DFT results

## isolated Rh(ads) at step B (triangular microfacet) of Au(111)
transition-state theory on PBEsol with r2SCAN+rVV10's prefactor results
remark: the same calculation in r2SCAN+rVV10 missed its lab check on barriers; the adatom is metastable, as it's lower once it enters or rearranges the surface; functionals disagree on its spin
rate per path of hopping on the terrace (25 °C): 8.8e+09 s⁻¹
rate per path of hopping on the terrace (100 °C): 2.6e+10 s⁻¹
rate per path of hopping on the terrace (250 °C): 9e+10 s⁻¹